formula & case & method & remark & min E_seg vs. substitutional solute in bulk Al₃Sc (E_seg < 0: segregation favored) [eV] \\
\hline
Mn substituting for Sc at the coincidence interface of Al3Sc(111) with N-terminated TiN(111) & one solute atom per 0.87 nm², matched at 1:4 surface cells, rotated by 0°, TiN strained by -3.4% and -3.4% & RPBE & not checked against measurements; an idealized interface, with no sites tried inside the TiN & -0.22 \\